Calculated properties

When the reaction RuO(PhEt)* → Ru(PhEt)* + O* on Ru(10-11) (PhEt: ethylbenzene) is calculated with rev-vdW-DF2, the Ru-O distance in the transition state (breaking bond) is 2.40 Å, the magnitude of the transition state's imaginary frequency (rigid slab) is 207 cm-1, the net Bader charge on the adsorbate in the transition state is -0.97 e and the zero-point correction to the forward barrier is 0.04 eV.
When the reaction Ru(acac)2* + H* → Ru(acac)* + Hacac* on Ru/Si-terminated CsCl-type RuSi(110) (Hacac: acetylacetone (enol), acac: acetylacetonate) is calculated with rev-vdW-DF2 (remark: the surface itself rearranges; the barrier may be too low, as DFT didn't follow the whole path; DFT didn't follow the whole path), the Ru-O distance in the transition state (breaking bond) is 3.05 Å, the O-H distance in the transition state (forming bond) is 1.21 Å, the magnitude of the transition state's imaginary frequency (rigid slab) is 838 cm-1, the net Bader charge on the adsorbate in the transition state is -1.18 e and the zero-point correction to the forward barrier is -0.08 eV.
When the reaction Ru(CH3C(O)CC(CH3)O)(acac)2* → Ru(acac)2* + CH3C(O)CC(CH3)O* on Al-terminated RuAl(100) (acac: acetylacetonate) is calculated with rev-vdW-DF2, the Ru-O distance in the transition state (breaking bond) is 2.37 Å, the magnitude of the transition state's imaginary frequency (rigid slab) is 120 cm-1, the net Bader charge on the adsorbate in the transition state is -3.88 e and the zero-point correction to the forward barrier is -0.03 eV.